formula & case & theory & remark & result \\
\hline
outward migration of nitrogen at W(110) & nitrogen at 1.8 atoms per nm², moving from its lowest energy minimum at depths of 2.15 to 4.3 Å to its lowest at depths up to 2.15 Å & BEEF-vdW on rescaled rev-vdW-DF2 geometries & - & effective barrier for the overall process, ZPE not included 1.03 eV \\
outward migration of hydrogen at Rh(111) & 1.8 H/nm², subsurface (≤ 2.15 Å deep) → surface, most stable site of each & BEEF-vdW on rescaled rev-vdW-DF2 geometries & - & effective barrier for the overall process, ZPE not included 0.03 eV \\
low-cristobalite SiO$_2$(101) carrying 4.9 single silanol (≡Si–OH) sites per nm² & etch step (*O)3SiBr + HF(g) + H2O(g) → (*O)2SiBrF + *OH + H2O(g) (HF breaking the Si-O back bond, with H2O as the proton's relay), periodic slab with a lateral area of 1.63 nm² & HSE06-D3(BJ)//r2SCAN+rVV10 with a CCSD(T) cluster correction & r2SCAN+rVV10 missed its lab check on barriers; a better way to the gas may need less & overall energy barrier (largest increase from any state to a subsequent one, including desorption) 1.92 eV \\
near-surface H diffusion into the Sc-terminated ScSi(010) slab & axes c < a < b, 1.7 H atoms/nm², from its most stable site on the surface to that up to 2.15 Å deep & rev-vdW-DF2 & not checked against measurements & effective barrier for the overall process, ZPE not included 1.35 eV; zero-point vibrational energy (ZPVE) correction to the barrier height 0.02 eV; rate prefactor ν at 300 °C 8e+12 s⁻¹ \\
HfO$_2$($\bar{1}$11) (monoclinic, fluorinated surface, 18.3 F/nm²) & ligand transfer F* + SiCl2(CH3)2 → Cl* + SiFCl(CH3)2, which hands Cl to a top Hf atom (originally bonded to 5 F and 3 O), lateral cell area of 1.31 nm² & ωB97M-V//r2SCAN+rVV10 & r2SCAN+rVV10 missed its lab check on barriers; a lower path may exist; includes a rearrangement after desorption; the starting site has a lower form; the surface is metastable, as it has a lower form & overall barrier including desorption (largest rise from any state to a later one) 1.33 eV \\
inward diffusion of H at the Ir(111) surface & the most weakly bound atom of an adsorbed layer of 10.3 H atoms/nm² (6 per cell), with the others left on the surface, from its most stable site on the surface to that up to 2.15 Å deep & BEEF-vdW on rescaled rev-vdW-DF2 geometries & not checked against measurements; a lower route may have been missed; the saddle leads to a state with another adatom moved & effective barrier for the overall process, ZPE not included 1.40 eV \\
inward diffusion of H at the Si-terminated C54-TiSi2(111) surface & axes a < b < c, the most weakly bound atom of an adsorbed layer of 10.3 H atoms/nm² (7 per cell), with the others left on the surface, from its most stable site on the surface to that up to 2.15 Å deep & r2SCAN+rVV10 on rescaled rev-vdW-DF2 geometries & not checked against measurements; the clean surface is partly reconstructed; the shallow and deep sites lie at nearly one depth; the layer reconstructs the surface, and other reconstructions may be lower & effective barrier for the overall process, ZPE not included 1.15 eV \\
Cl-terminated Si(001)-(2×1) with one subsurface Ge atom directly below the reaction site & reaction SiH4(g) + Cl* → H* + SiH3Cl(g) (exchange with a surface group; the two bonds swap partners) at a surface Si atom, 2.36 nm² slab cell & rev-vdW-DF2//r2SCAN+rVV10 & not checked against measurements; includes a rearrangement after desorption & overall energy barrier including desorption (largest rise from any state to a later one) 1.51 eV \\
NiAl(110) bearing 6.5 Cl per nm² on the terrace & etch step *NiCl + *Cl → NiCl2(g) (the Ni is an adatom, and takes Cl from the terrace), lateral cell area of 0.92 nm² & rev-vdW-DF2//r2SCAN+rVV10 & not checked against measurements; the open-shell product is less sure & overall barrier including desorption (largest rise from any state to a later one) 3.03 eV \\
5-coordinate surface site on α-AlF$_3$(01$\bar{1}$2) & ligand transfer F* + SiHCl(CH3)2 → Cl* + SiHF(CH3)2, which hands Cl to a top Al atom (originally bonded to 5 F), lateral cell area of 1.92 nm² & RPBE//r2SCAN+rVV10 & r2SCAN+rVV10 missed its lab check on barriers; the ligand ends on another atom & overall barrier including desorption (largest rise from any state to a later one) 0.77 eV \\
fluorine ingress at the stepped (321) face of molybdenum & fluorine coverage 1.8 nm⁻², from the most favorable site on the surface to the most favorable one at most 2.15 Å beneath it & RPBE on rescaled rev-vdW-DF2 geometries & not checked against measurements & effective barrier for the overall process, ZPE not included 5.98 eV \\
inward diffusion of O at the Al-terminated RuAl(100) surface & 1.4 O atoms/nm², from its most stable site up to 2.15 Å deep to that 2.15 to 4.3 Å deep & RPBE on rescaled rev-vdW-DF2 geometries & not checked against measurements & effective barrier for the overall process, ZPE not included 0.90 eV \\
outward migration of hydrogen at Cu(100) & 1.7 H/nm², subsurface (≤ 2.15 Å deep) → surface, most stable site of each & rev-vdW-DF2 & - & effective barrier for the overall process, ZPE not included 0.30 eV; zero-point vibrational energy (ZPVE) correction to the barrier height 0.02 eV; rate prefactor ν at 300 °C 7.4e+12 s⁻¹ \\
hydroxylated wurtzite ZnO(10-10), with 3.0 terminal OH, 3.0 bridging OH and 3.0 H2O per nm² & reaction O-H* + Hf(NEtMe)4 → O-Hf(NEtMe)3* + HNEtMe (first ligand exchange), 1.34 nm² slab cell & HSE06-D3(BJ)//r2SCAN+rVV10 & r2SCAN+rVV10 missed its lab check on barriers; a barrierless path may exist; includes a rearrangement after desorption & overall energy barrier including desorption (largest rise from any state to a later one) 0.03 eV \\
inward diffusion of H at the Ru(10-10) surface & 1.4 H atoms/nm², from its most stable site up to 2.15 Å deep to that 2.15 to 4.3 Å deep & r2SCAN+rVV10 on rescaled rev-vdW-DF2 geometries & - & effective barrier for the overall process, ZPE not included 0.64 eV \\
Si(111), with one H on each top Si atom & etch step (*Si)Si(OH)3 + OH(g) → *Si• + Si(OH)4(g) (OH• breaking the last Si-Si back bond; once the site has reacted with 2 H2O), 1.15 nm² cell & HSE06-D3(BJ)//r2SCAN+rVV10 & this method missed its lab check on barriers; its electronic state is in doubt; no saddle was found; semilocal DFT tends to lower or remove radicals' barriers & overall barrier including desorption (largest rise from any state to a later one) 0.51 eV \\
near-surface H diffusion into the Al-terminated Al$_3$Ta(110) slab & hydrogen coverage 1.4 nm⁻², from the most favorable site on the surface to the most favorable one at most 2.15 Å beneath it & RPBE on rescaled rev-vdW-DF2 geometries & not checked against measurements & effective barrier for the overall process, ZPE not included 0.73 eV \\
β-ZrF$_4$(100) + 1 ZrF$_4$ unit & ligand transfer F* + Al(CH3)3 → CH3* + AlF(CH3)2, which hands CH3 to the added Zr atom (originally bonded to 6 F), lateral cell area of 1.54 nm² & rev-vdW-DF2//r2SCAN+rVV10 & r2SCAN+rVV10 missed its lab check on barriers; a lower path may exist; the product has a lower form & overall barrier including desorption (largest rise from any state to a later one) 2.15 eV \\
outward diffusion of H at the Ni/Si-terminated NiSi(111) surface & axes b < a < c, the most weakly bound atom of an adsorbed layer of 10.4 H atoms/nm² (8 per cell), with the others left on the surface, from its most stable site up to 2.15 Å deep to that on the surface & rev-vdW-DF2 & not checked against measurements & effective barrier for the overall process, ZPE not included 0.10 eV; zero-point vibrational energy (ZPVE) correction to the barrier height -0.03 eV; rate prefactor ν at 300 °C 9.5e+12 s⁻¹ \\
inward diffusion of F at the Al-terminated γ-TiAl(110) surface & indices of the four-atom cell, 1.5 F atoms/nm², from its most stable site on the surface to that up to 2.15 Å deep & BEEF-vdW on rescaled rev-vdW-DF2 geometries & not checked against measurements & effective barrier for the overall process, ZPE not included 2.81 eV \\
C diffusing outward at the Si-terminated (112) surface of WSi$_2$ (tetragonal) & 1.2 C/nm², subsurface (≤ 2.15 Å deep) → surface, most stable site of each & rev-vdW-DF2 & not checked against measurements; a lower route may have been missed & effective barrier for the overall process, ZPE not included 0.42 eV; zero-point vibrational energy (ZPVE) correction to the barrier height -0.04 eV; rate prefactor ν at 300 °C 1e+13 s⁻¹ \\
near-surface H diffusion into the Si-terminated IrSi(011) slab & axes b < a < c, 1.3 H atoms/nm², from its most stable site up to 2.15 Å deep to that 2.15 to 4.3 Å deep & r2SCAN+rVV10 on rescaled rev-vdW-DF2 geometries & not checked against measurements; a whole plane shifted sideways, so it may depend on the slab's size & effective barrier for the overall process, ZPE not included 0.33 eV \\
hydroxylated m-ZrO$_2$($\bar{1}$11) with 4.5 bridging OH groups per nm² & reaction OH* + EtSH → SEt* + H2O (surface group's replacement), 1.33 nm² slab cell & HSE06-D3(BJ)//r2SCAN+rVV10 & not checked against measurements; no saddle was found; the barrier from the intact adsorbed state is unknown; the product isn't quite the equation's & overall energy barrier including desorption (largest rise from any state to a later one) 1.02 eV \\
O out-diffusion at Si-terminated TaSi$_2$(10$\bar{1}$2) & 1.0 O/nm², subsurface (≤ 2.15 Å deep) → surface, most stable site of each & BEEF-vdW on rescaled rev-vdW-DF2 geometries & not checked against measurements; a lower route may have been missed & effective barrier for the overall process, ZPE not included 0.76 eV \\